First-principles data

* gaseous Mg(OH), name: hydroxomagnesium: ωB97M-V//ωB97X-D3(BJ) proportion of Mg 3s character in the vertically ionised molecular orbital 82 %, portion of the vertically ionised orbital falling outside the shells occupied in the free atoms 12 %, RMS radius of the vertically ionized orbital 1.8 Å
* gaseous Mg(NMe2), name: (dimethylamido)magnesium: ωB97M-V//ωB97X-D3(BJ) proportion of Mg 3s character in the vertically ionised molecular orbital 75 %, proportion of N 2p character in the vertically ionised molecular orbital 8 %, proportion of N 2s character in the vertically ionised molecular orbital 5 %, portion of the vertically ionised orbital falling outside the shells occupied in the free atoms 11 %, RMS radius of the vertically ionized orbital 1.9 Å
* gaseous Mg(OMe), name: methoxomagnesium: ωB97M-V//ωB97X-D3(BJ) proportion of Mg 3s character in the vertically ionised molecular orbital 82 %, portion of the vertically ionised orbital falling outside the shells occupied in the free atoms 12 %, RMS radius of the vertically ionized orbital 1.8 Å
* gaseous MgF, name: magnesium monofluoride: ωB97M-V//ωB97X-D3(BJ) proportion of Mg 3s character in the vertically ionised molecular orbital 81 %, proportion of F 2p character in the vertically ionised molecular orbital 5 %, portion of the vertically ionised orbital falling outside the shells occupied in the free atoms 12 %, RMS radius of the vertically ionized orbital 1.8 Å